Compound, Case, Functional, Remark, Result
"t-ZrO2 (112) slab in vacuum (P42/nmc, 8 cation layers)", "top and bottom surfaces each with 5 H2O added per 37 Å², Miller indices of the 3.6 × 3.6 × 5.2 Å cell", r2SCAN+rVV10, not checked against measurements; it may have no barrier to the lower form; only metastable, "effective coordination number (ECoN) of cation layer 1, counted from the surface (average of the two surfaces) 6.5; effective coordination number (ECoN) of cation layer 2, counted from the surface (average of the two surfaces) 6.2; effective coordination number (ECoN) of cation layer 3, counted from the surface (average of the two surfaces) 6.2; effective coordination number (ECoN) of cation layer 4, counted from the surface (average of the two surfaces) 6.5"
isolated slab with 6 metal-atom layers built from bulk P21/c HfO2 in the (001) orientation, adsorbate density 2 H2O/26 Å² on each face, r2SCAN+rVV10, not checked against measurements, "effective coordination number (ECoN) of cation layer 1, counted from the surface (average of the two surfaces) 6.7; effective coordination number (ECoN) of cation layer 2, counted from the surface (average of the two surfaces) 6.7; effective coordination number (ECoN) of cation layer 3, counted from the surface (average of the two surfaces) 6.7"